With LDA, we obtain for B2NAs (space group C2/m) (same cell size and shape as B2NP) (remark: doubtful: the cells may differ in a second way, such as a distortion that only some of them made, so their differences needn't come from the stated change) a DOS within ~0.2 eV of E_F of 0.273 states/eV per atom.